Compound  Symmetry  Case  Functional  Remark  Distance from the Se atom to its nearest neighbour, O (charge +4) [Å]  Displacement of the Se atom from the lattice site (charge +4) [Å]  Distance from the Se atom to its nearest neighbour, O (charge +2) [Å]  Displacement of the Se atom from the lattice site (charge +2) [Å]  Distance from the Se atom to its nearest neighbour, Zr (charge 0) [Å]  Displacement of the Se atom from the lattice site (charge 0) [Å]
HfO4Zr  P21, No. 4  Se-for-O substitution, ordered alloy, 2a site coordinated by 2 Zr, 1 Hf and 1 O at an average distance of 2.21 Å  HSE06  this charge state isn't settled  1.77  1.29  1.85  0.18  2.42  0.47